First-principles data

DFT (PBEsol) predicts that monoclinic (P21/c) HfO2 with Mg on 3.12% of the cation sites and Mo on 3.12% of the cation sites (stress-free, one quasi-random Hf30MgMoO64 cell) (remark: not checked against measurements) has a mean optical permittivity of 5.09.

PBEsol at r2SCAN's lattice gives the hydrogen-nitrogen pair (Hᵢ–N_{C}) in 3C-SiC (F4̄3m) (3C polytype, charge 0, C2v symmetry, local vibrational mode: the highest of 4) a harmonic wavenumber of 1587 cm-1.

rev-vdW-DF2//r2SCAN+rVV10 gives the removal of one surface atom as SiBr4(g) on clean (2×2) adatom-reconstructed Si(111) surface, with rest atoms, after uptake of 5.2 Br atoms/nm² (1.53 nm² surface cell) (remark: not checked against measurements; a rebuilt layer, which a real surface needn't reach; an upper bound) a removal energy (at the easiest site found, with any ligands taken from the surface) of 5.42 eV.

B3LYP-D4/C-PCM predicts that the wet-etch step in which HCl in water breaks the Ga-N bond of the GaN cluster model GaCl₂(H₂O)-NH₂ (microsolvated by 3 additional H2O, c(preassociated etchant) = 1 mol/L, entering ligand first adds to the metal center) (remark: this method missed its lab check; the metal has fewer neighbors than in many solids, so may react far more easily than its film; the metal may hold too few waters; ωB97M-V's barriers on metals are below measured ones) has a Gibbs energy rise at 25 °C (between the two points that set ωB97M-V's barrier) of 49.1 kJ/mol.

r2SCAN+rVV10//rev-vdW-DF2 gives the surface reaction SiHI₃* → SiI₃* + H* over ZrSi₂(021), Si-terminated, axes c < a < b (remark: not checked against measurements) a reaction energy (each species adsorbed separately) of -1.49 eV.

rev-vdW-DF2 predicts that a single Zn adatom on monolayer h-BN (remark: the same calculation in r2SCAN+rVV10 missed its lab check on barriers; a barrier under about 0.01 eV isn't resolved) has a hopping diffusion barrier in the easiest direction of 0.002 eV.

HSE06 on r2SCAN geometries predicts that an In atom (bonded to 5 O at 2.08 to 2.20 Å) in amorphous InZnO_x (In/Zn = 1/2) (quenched sample no. 3, free of defects) (remark: such values missed their lab check, which had only other elements; a learned potential made the glass) has a quadrupole coupling C_Q of ¹¹⁵In of -200 MHz.

harmonic transition-state theory on r2SCAN+rVV10//rev-vdW-DF2 predicts that the SiH₃SiH₂SiH₂–H bond-breaking step Si₃H₈* → SiH₃SiH₂SiH₂* + H* on Si-terminated t-WSi₂(112) with 4.0 N(CH₃)₂ nm⁻² preadsorbed (surface cell area 1.24 nm²) (remark: the same calculation in rev-vdW-DF2 missed its lab check on clean surfaces' barriers) has a log10 of the forward rate constant in s⁻¹ (200 °C) of 4.4, a log10 of the forward rate constant in s⁻¹ (300 °C) of 5.7, a log10 of the forward rate constant in s⁻¹ (400 °C) of 6.5, a log10 of the backward rate constant in s⁻¹ (300 °C, per site at unit coverages) of 0.7 and a log10 of the reaction probability per collision from the gas (300 °C, if the layer doesn't block it) of -7.4.

BEEF-vdW on rescaled rev-vdW-DF2 geometries gives B adatoms on the ferromagnetic Ni(111) face (B at 2.1 at./nm², strongest binding site) (remark: the same calculation in rev-vdW-DF2 missed its lab check on pure metals) an adsorption energy (B taken from gaseous BH3 minus 3/2 H2, negative if exothermic) of -0.25 eV.

ωB97M-V//ωB97X-D3(BJ) gives the gas-phase dissociation Co(CO)(NO)(PMe3)⁺ → Co(CO)(PMe3) + NO⁺ (remark: not checked against measurements; far from the other functionals; spin-contaminated) a dissociation energy at 0 K of 4.77 eV.

r2SCAN meta-GGA gives an O atom (bonded to 3 Ga; 2.33 Å from the defect) at interstitial H (charge -1; as H on metal; nearest metals Ga at 1.8 Å, In at 1.9 Å, Ga at 2.2 Å, Ga at 3.2 Å and Ga at 3.3 Å) in a-In–Ga–Zn–O with cation ratio In:Ga:Zn = 1:4:1 (remark: such values missed their lab check; a learned potential made the glass; usually not the lowest form at this charge; includes a lasting rearrangement of the glass) a quadrupole coupling C_Q of ¹⁷O of 5.57 MHz and a field-gradient asymmetry η of 0.61.

HSE06 on r2SCAN geometries predicts that an O atom (bonded to 2 In and 2 Ga; 3.04 Å from the defect) at interstitial H (charge +1; as a hydroxyl; nearest metals In at 2.4 Å, In at 2.4 Å, In at 2.7 Å, Ga at 2.7 Å and Ga at 2.9 Å) in amorphous InGaO_x (In/Ga = 2/1) (remark: such values missed their lab check; a learned potential made the glass; the sign means little, as η is near 1) has a quadrupole coupling C_Q of ¹⁷O of -2.46 MHz.

RPBE//r2SCAN+rVV10 gives the removal of one surface atom as CuCl(g) on HCl/Cu₂O(111) (9.7 molecules nm⁻² adsorbed on the clean surface) (1.24 nm² surface cell) (remark: not checked against measurements; a rebuilt layer, which a real surface needn't reach; an upper bound) a removal energy (at the easiest site found, with any ligands taken from the surface) of 1.68 eV.

HSE06 on r2SCAN geometries gives indium-doped α-Ga₂O₃ (R-3c), 3.12% Ga-site substitution, 1.3×10²¹ cm⁻³ (neutral dopants in a periodic supercell, undoped r2SCAN lattice parameters, without SOC) (remark: this method missed its lab check) a calculated change in the band gap on doping (between the host-like band edges) of 0.009 eV.

HSE06-D3(BJ)//r2SCAN+rVV10 gives the ligand transfer F* + SiHCl(CH3)2 → H* + SiFCl(CH3)2, which hands H to a top Hf atom (originally bonded to 5 F and 3 O) on F-terminated m-HfO₂(1̄11) (18.3 F nm⁻²) (1.31 nm² surface cell) (remark: r2SCAN+rVV10 missed its lab check on barriers; the starting site has a lower form; the surface is metastable, as it has a lower form) an activation barrier (from the adsorbed state) of 1.12 eV, a transition-state energy (relative to the separated reactants) of 0.36 eV and a reverse barrier (from the adsorbed products) of 0.24 eV.

rev-vdW-DF2 gives an ordered monolayer of the carboxylic acid C12H24O2 (R-COOH → RCOO* + H*, R = undecyl, H* on a surface anion) on clean wurtzite ZnO(101̄0) slab (areal density 2.98 nm⁻², 1-molecule supercell) (remark: not checked against measurements) a reaction energy per molecule (from the uncoated surface and the gas, negative if favourable) of -3.12 eV and a reaction energy per area (from the uncoated surface and the gas, negative if favourable) of -9.3 eV/nm².

HSE06 on r2SCAN geometries gives an O atom (bonded to 1 In and 2 Ga at 1.79 to 2.17 Å) in a-In–Ga–Zn–O with cation ratio In:Ga:Zn = 1:3:2 (quenched sample no. 8, free of defects) (remark: such values missed their lab check; a learned potential made the glass; the sign means little, as η is near 1) a quadrupole coupling C_Q of ¹⁷O of -5.59 MHz.

LAK with a full core hole on r2SCAN geometries predicts that an O atom (of a hydroxyl; neighbours Ga at 1.90 Å (which has 4 O), Ga at 1.94 Å (4 O); H at 0.979 Å; 0.98 Å from the defect) at interstitial H (charge +1; as a hydroxyl; nearest metals Ga at 2.4 Å, Ga at 2.4 Å, Ga at 3.0 Å, Ga at 3.1 Å and In at 3.4 Å) in amorphous In-Ga oxide (In:Ga = 1:2) (1 eV broadening, energy scale calibrated to ZnO's measured peak) (remark: such values missed their lab check; a learned potential made the glass) has an onset of the O K-edge absorption (where the cross-section reaches 0.25 Mb) of 534.59 eV, a centroid of the O K-edge absorption (over 528 to 548 eV) of 539.36 eV, a peak energy of the O K-edge absorption (1st of 2 peaks) of 536.8 eV and a peak energy of the O K-edge absorption (2nd of 2 peaks) of 544.0 eV.

HSE06 hybrid DFT gives V_Ga–3H near the a-Al₂O₃/a-InGaZnO₄ interface (2.2 Å into the a-InGaZnO₄ from interface 1) (remark: one site in one model; includes a wider rearrangement of the stack; not checked against measurements) a passivation reaction energy (negative if exothermic) exchanging atoms with H2 molecules (Fermi level at mid-gap of amorphous InGaZnO4) of -6.30 eV.

PBEsol on r2SCAN geometries predicts that an O vacancy (2.0 Å into the monoclinic HfO2(001) from the electrode's outer plane; nearest its centre are N at 0.2 Å, Hf at 2.0 Å and Hf at 2.0 Å) in a stack of monoclinic HfO2(001) between TaN(001) electrodes (remark: atoms' shifts narrowly missed their lab check; one small model of the interface; the stack has a lower, rebuilt form; atoms move off their sites) has an initial-state N 1s binding-energy shift caused by the defect (one atom 0.2 Å from the defect's centre) of -0.82 eV, an initial-state Hf 4f binding-energy shift caused by the defect (one atom 2.0 Å from the defect's centre, the lower in value of 2 sorts there) of -0.40 eV, an initial-state Hf 4f binding-energy shift caused by the defect (one atom 2.0 Å from the defect's centre, the higher in value of 2 sorts there) of -0.23 eV, an initial-state Ta 4f binding-energy shift caused by the defect (one atom 2.0 Å from the defect's centre) of -0.03 eV, an initial-state O 1s binding-energy shift caused by the defect (one atom 2.6 Å from the defect's centre) of -0.05 eV and an initial-state O 1s binding-energy shift caused by the defect (one atom 2.7 Å from the defect's centre) of 0.05 eV.

rev-vdW-DF2 predicts that CN on Ir(100) (surface cell area 1.19 nm²) (remark: lies above a mixture of thinner and denser layers in rev-vdW-DF2) has a work function (10.9 per nm²) of 8.63 eV and a mean Bader charge per adsorbate (10.9 per nm²) of -0.34 e.

r2SCAN meta-GGA gives an O atom (neighbours Ga at 1.83 Å (which has 4 O), Ga at 1.92 Å (4 O), Ga at 1.96 Å (3 O); 3.3 Å from the defect) at an O vacancy (charge 0; the missing O was bonded to 3 In and 1 Ga; nearest metals Ga at 1.6 Å, In at 2.1 Å, In at 2.6 Å, In at 2.6 Å and Ga at 3.6 Å) in amorphous InGaO_x (In/Ga = 1/1) (remark: such values missed their lab check; a learned potential made the glass) a quadrupole coupling C_Q of ¹⁷O of 6.85 MHz and a field-gradient asymmetry η of 0.19.

r2SCAN on r2SCAN+rVV10 geometries gives an O atom (in O3Ru; bonded to Ru) of reacted RuO4 (split into O2Ru (on Ge and Si), O (on Si) and O (on Ge and Si)) on Si₀.₅Ge₀.₅(100) passivated with OH on the Si end and H on the Ge end of every dimer, switching sides from one dimer to the next in the row (coverage = 0.82/nm2) (remark: one random arrangement of the alloy; other products may be lower) a Bader charge of O (ground state) of -0.65 e.

optB88-vdW//rev-vdW-DF2 gives the reaction Zn(C2H5)2* → Zn(C2H5)* + C2H5* on W(110) (remark: this method puts whole depositions too far uphill) a reaction energy (each species adsorbed separately) of -0.72 eV.

HSE06 hybrid DFT predicts that interstitial Fe in zinc-blende GaAs (F-43m) (charge +2, spin 2, about C3v symmetry, nucleus: Ga with 4 As at 2.43 to 2.54 Å and 1 Fe at 2.86 Å, 2.86 Å from the atom with the most spin, mean of 3 alike) (remark: the isotropic part lacks core polarization) has an isotropic ⁶⁹Ga hyperfine coupling a of 2.33 MHz and an axial ⁶⁹Ga hyperfine coupling b (A∥ = a + 2b) of 2.23 MHz.

r2SCAN meta-GGA gives diffusion of the pair of substitutional Si and a vacancy on Ni sites along the Σ5 (210)[001] symmetric tilt grain boundary in CsCl-type NiAl (remark: not checked against measurements; the defect's lowest form includes an antisite, and might come apart; a path might leave an antisite behind; a lower path may exist) a migration barrier (along [001]) of 1.48 eV, a migration barrier (along [1-20]) of 2.69 eV, a migration barrier in the easiest direction minus the bulk's of -1.02 eV and a migration barrier in the easiest direction minus the bulk's, plus the segregation energy of -2.46 eV.

PBE0-D3(BJ)//ωB97X-D3(BJ) gives the gas-phase dissociative electron attachment e⁻ + CoCp(py) → Co(py) + Cp⁻ (py: pyridine) (remark: not checked against measurements) a thermochemical threshold energy at 0 K of 1.80 eV.

r2SCAN with HSE06 band edges predicts that vanadium (V, which isn't a vacancy) on Ga's site in zinc-blende GaP (F-43m) (in the growth that favours it most, with chemical potentials relative to the elements of -1.72 eV for V and -0.93 eV for Ga) (remark: not checked against measurements) has a formation energy with Fermi level at valence band top (charge +2) of 1.84 eV, a formation energy with Fermi level at valence band top (charge 0) of 1.42 eV, a formation energy with Fermi level at valence band top (charge -1) of 3.12 eV, a formation energy with Fermi level at valence band top (charge -2) of 5.73 eV and a formation energy with Fermi level in mid gap of 1.42 eV.

RPBE//rev-vdW-DF2 predicts that bond cleavage in CH₃CH₂OH* yielding CH₂CH₂OH* and H* on the (111) facet of Rh after preadsorption of 1.9 C5H4Et per nm² (surface cell area 1.57 nm²) (remark: it binds differently on the clean surface; the clean surface's cell may differ in width) has an energy of the transition state less that on the clean surface, both relative to the gas of -0.04 eV.

binary-encounter-Bethe (BEB) theory on G0W0 levels//ωB97X-D3(BJ) gives gaseous Rh(hfac)(C2H4)2 (name: bis(ethylene)(hexafluoroacetylacetonato)rhodium) (remark: not checked against measurements) a total electron-impact ionization cross section at 70 eV of 35.3 Å², a total electron-impact ionization cross section at 100 eV of 35.9 Å², a total electron-impact ionization cross section at 200 eV of 30.6 Å², a total electron-impact ionization cross section at 500 eV of 19.1 Å² and a total electron-impact ionization cross section at 1000 eV of 11.9 Å².

HSE06 on r2SCAN geometries predicts that an O atom (bonded to 1 In, 1 Ga and 1 Zn; 2.97 Å from the defect) at an O vacancy with one H 2.1 Å away (charge -1; as H on metal; the missing O was bonded to 2 In and 2 Zn; the metals nearest to the vacant site are In at 1.4 Å, Zn at 2.2 Å, Zn at 2.6 Å, Zn at 2.7 Å and In at 2.7 Å) in amorphous In-Ga-Zn oxide (In:Ga:Zn = 5:1:6) (remark: such values missed their lab check; a learned potential made the glass; the structure isn't a minimum in HSE06; it may ionize in a larger cell; metals trap two of the electrons, and in HSE06 such forms are almost never as stable as charge +1) has a quadrupole coupling C_Q of ¹⁷O of 3.96 MHz.

HSE06 on r2SCAN geometries gives ScN (Fm-3m) (in shear on (110) along [1-10], other stresses relaxed) (remark: the same calculation in r2SCAN missed its lab check; in r2SCAN an instability sets in before the peak) an ideal shear strength (estimated at r2SCAN's peak strain) of 22.5 GPa.